PBEsol on HSE06 geometries gives a missing Mg atom in MgO (magnesium oxide) (charge 0, spin 1, about D4h symmetry, nucleus: Mg with 6 O at 2.01 to 2.23 Å, 2.23 Å from the atom with the most spin, mean of 2 alike) (remark: HSE06, which gave the structure, may spread the hole too far) a quadrupole coupling eQVzz/h of ²⁵Mg of 2.89 MHz and a net spin on the atom (in its Voronoi cell) of 0.006 electrons.